We ran MS-B86bl on Co4Al3Si [R3] (+5.4% shear strain between [1-100] and [0001]) and found that its density of states N(E) averaged over approximately EF ± 0.2 eV is 0.732 states/eV per atom.